DFT results

| crystal | symmetry | system | functional | result |
|---|---|---|---|---|
| tetragonal AuCs2Cl | P4/mmm | - | HSE06 | min. optical phonon freq. at Γ (imag. as negative) 34.31 cm-1 |
| trigonal In4NP3 | P3m1 | - | PBEsol | min. optical phonon freq. at Γ (imag. as negative) 40.63 cm-1 |
| cubic CoFeTaSi | F-43m | - | PBEsol+DMFT | largest screened d-shell local moment in the paramagnetic phase 0.718 μ_B; largest unscreened (instantaneous) d-shell local moment 1.768 μ_B; quasiparticle mass enhancement 2.204 |
| tetragonal gadolinium arsenate | I4_1/amd | +2.25% shear strain between [110] and [001] | PBE0 | min. optical phonon freq. at Γ (imag. as negative) 99.31 cm-1 |